Calculated properties

With MACE-MPA-0 (machine-learned potential), we obtain for the (10-10) surface plane of NiAu (R-3m, No. 166) (4.9 Å thin film) a surface energy γ of 1.0 J/m^2.
Calculations on the (001) surface of MgGeO3 (C2/m) (17.2 Å film) with PET-OMAD-S (machine-learned potential) yield a surface energy γ of 1.4 J/m^2.
With GGA-PBEsol, we obtain for the (11-20) surface plane of ordered Mg0.5Zn0.5O (P3m1, No. 156) (8.2 Å thin film) a surface energy γ of 1.2 J/m^2.
Calculations on the (10-10) surface plane of Ti2VCN2 (P-3m1, No. 164) (5.2 Å thin film) with PET-OMAD-S (machine-learned potential) yield a surface energy γ of 3.0 J/m^2.